Calculated properties

ordered MgHf₀.₅Zr₁.₅N₃(0001) surface in P6₃/mmc; r2SCAN; surface energy: 2.1 J/m²
MgAlB₄(10-12) surface in P6/mmm; r2SCAN; surface energy: 2.2 J/m²
K2Pb3ThF12 in P-6, (10-10) surface; r2SCAN; surface energy: 0.4 J/m²
ordered Sn₀.₂Ge₀.₈Se(001) surface in Pnma; r2SCAN+rVV10; surface energy: 0.3 J/m²
spinel zirconium(IV) nitride(100) surface; r2SCAN; surface energy: 1.2 J/m²
LuBN2 in P21, (001) surface; r2SCAN; surface energy: 1.7 J/m²
Y₃Ga₃Cr₂O₁₂(100) surface in Ia-3d; r2SCAN; surface energy: 1.8 J/m²
HfZrCu2 in P1, (001) surface; r2SCAN; surface energy: 1.8 J/m²